Calculated properties

formula  space group  system  functional  remark  result
Ti5TaCo6  Cmmm  -  BEEF-vdW  -  net magnetic moment 0.5 μB per atom
TaTi7N4  P3m1  -  HSE06  -  volume 12 Å³ per atom
PbMn2F6  P-31m  on the lattice of PbCo2F6  r2SCAN+rVV10  -  net magnetic moment 1.1 μB per atom
Hf2Zr2TiSe10  R3m  -  r2SCAN  -  density 6.991 g/cm³; mean distance to the nearest neighbour 2.647 Å; lattice constant a 4.964 Å; lattice constant c 45.99 Å; mean distance from the Se site to its first shell of neighbours 2.976 Å
TaMo2B2  P4/mbm  -  r2SCAN+SOC  -  volume 12 Å³ per atom
Cs2InCrI6  Fm-3m  -  HSE06  not the ground state  largest spin moment on one atom 3.356 μB
LuNbO4  P2/c  -  r2SCAN  -  calculated band gap 3.8 eV
Pd2NiIn  P4/mmm  -  MACE-MPA-0 (machine-learned potential)  -  lowest optical phonon at the zone centre (negative if imaginary) 101.7 cm⁻¹
CrRhPd6  P4/mmm  -  optB86b-vdW  not the ground state; doubtful  net magnetic moment 0.2 μB per atom
ScInPbCl6  P312  +0.5% uniaxial strain along [0001]  HSE06  -  volume 33 Å³ per atom
C14H14Cl2HgN2O  P-1  -  r2SCAN  doubtful  hole mass (harmonic mean over directions) 3.084 m_e
Sr2TaNbO7  Amm2  -  PBEsol  -  formation energy -3.1 eV per atom
MgMnCu2N  P4/mmm  -  LAK  not the ground state; doubtful  formation energy 0.0 eV per atom
AgHg2GaSe2S2  P1  -  B1WC  -  calculated band gap 0.9 eV
MnPtBi2O8  Cmmm  -  PBEsol  -  net magnetic moment 0.2 μB per atom
ZrW3S5Te3  P3m1  -  HSE06+D3(BJ)  -  density of states within about 0.4 eV of the Fermi level 0.228 states/eV per atom